HSE12s gives a neutral Cl-on-Br antisite in Cs2RuCl2Br4 [I4/mmm] (36-atom cell) a total magnetic moment per cell of 8 μ_B and a largest atomic spin magnetic moment of 1.782 μ_B.
LDA predicts that the (001) barium hexafluorostannate surface [Fm-3m] (13.6 Å slab) has an ionization energy of 9.0 eV.